DFT (PBEsol) run on orthorhombic Fe4PtNi (space group #65) finished: lowest optical phonon at the zone centre (negative if imaginary) = 113.0 cm⁻¹
SCAN+rVV10 run on trigonal CrV2MoN4 (space group #164), +1% (0001) biaxial strain finished: density of states within about 0.2 eV of the Fermi level = 0.352 states/eV per atom, energy relative to the unstrained cell = 4.097 meV/atom, mean in-plane stress, positive in tension = 7.408 GPa
HSE06 hybrid DFT run on trigonal ScAl6GaP8 (space group #156) finished: calculated band gap = 1.88 eV
PET-OMAD-S (machine-learned potential) run on orthorhombic Sn2Cd3Se2Te3 (space group #44) finished: energy of formation = -0.34 eV/atom
BEEF-vdW run on rhombohedral Na2LiAu3C6 (space group #155) finished: onset of strong absorption (10 per μm) = 2.672 eV, reflectance at 589 nm = 17.06 %, refractive index at 589 nm = 2.407, extinction coefficient at 589 nm = 0.001, refractive index at 193 nm = 1.382, extinction coefficient at 193 nm = 0.609
optB88-vdW run on cubic Hg3PbTe4 (space group #221) finished: density of states within about 0.2 eV of the Fermi level = 0.583 states/eV per atom
PBE0@PBE run on otavite (CdCO3) (space group R-3c) finished: calculated smallest direct gap = 6.306 eV
DFT (PBEsol) run on monoclinic AgCu4NiSn2 (space group #6), -1% (010) biaxial strain finished: volume = 14.2 Å³/atom
PET-OMAD-S (machine-learned potential) run on tetragonal ScHfP (space group #129) finished: energy of formation = -1.04 eV/atom
DFT (PBEsol) run on orthorhombic In4GaScN6 (space group #25) finished: mean electron mass = 0.11 m_e
HSE06 hybrid DFT run on monoclinic YScO4 (space group #8), biaxially strained by +1% in the (001) plane, cell otherwise fixed finished: mean distance to the nearest neighbour = 1.923 Å, shortest distance from O to its first shell of neighbours = 1.450 Å, longest distance from O to its first shell of neighbours = 2.275 Å
PET-OMat-S (machine-learned potential) run on cubic spinel Ge2SiN4, biaxially strained by -2.25% in the (001) plane, cell otherwise fixed finished: energy relative to the unstrained cell = 18.82 meV/atom, mean in-plane stress, positive in tension = -14.81 GPa